* silicon, interstitial osmium, charge 0, spin 1, about Td symmetry, nucleus: Si with 4 Si at 2.35 to 2.36 Å, 5.95 Å from the atom with the most spin, mean of 12 alike: DD-PBE0 on HSE06 geometries (remark: the isotropic part lacks core polarization) isotropic ²⁹Si hyperfine parameter A_iso -4.20 MHz, axial spin-dipolar term b of the ²⁹Si A-tensor (A∥ = a_iso + 2b) -0.38 MHz